First-principles data

Task: estimate the r²SCAN result for Co4 Si1 Y1 [P$\bar{6}$m2].
Answer: elastic constant (C11) 215 GPa, elastic constant (C12) 106 GPa, elastic constant (C13) 107 GPa, elastic constant (C33) 272 GPa and elastic constant (C44) 78.2 GPa